Computed values

HSE06 run on Ti5La4Pb4Tl2O21 [P4/m] finished: computed band gap = 2.32 eV
HSE06 run on MgCdS2 [P4/mmm] finished: computed band gap = 1.23 eV
HSE06 run on GeSbTe2I [R-3m] finished: computed band gap = 0.85 eV
r²SCAN run on Ba2CdAs2 [Cmc21] finished: computed band gap = 0.78 eV